At the the study of a defect in HSE06 (with r²SCAN+rVV10's lattice and size correction) level, Cl on Te's site in ZnAlSbTe [R3m] shows a donor ionisation energy E_C − E_D calculated with HSE06 of 0.52 eV, a defect acceptor ionization energy E_A − E_V calculated with HSE06 of 1.53 eV and a distance of the deepest charge transition level from the closer band edge, calculated with HSE06 of 0.52 eV. At the r2SCAN level, CoSc₁₆Ge₁₅O₅₆ [R3̄m] shows an average volume per atom of 10.1 Å³/atom. According to r2SCAN, KBaPrWO6 [F-43m] (remark: 4f moments left out) has a magnetization M of 0.00 Bohr magnetons per atom. At the r2SCAN level, K₂B₄O₅(OH)₄·H₂O [P1̄] shows a ΔH_f of -1.96 eV/atom.